Calculated properties

With a learned potential (on structures that it relaxed and DFT didn't), we obtain for orthorhombic NaMg₅Ni₂O₈ (Immm, No. 71) (ion: Mg, by: vacancy, directions: 1) a MLIP migration energy for vacancy-mediated Mg diffusion along the most favorable pathway of 2.19 eV.